According to r2SCAN+rVV10 on r2SCAN geometries, an added iridium atom in amorphous silicon oxycarbide with 9% C and no H (q = +2, EF = Eg/2 above the VBM, average of the lowest-energy sites of all cells) (remark: not checked against measurements; the glass is a bond-switching model) has a solution energy (against bulk Ir) of 5.91 eV and a solution energy (against a free Ir atom) of -1.66 eV.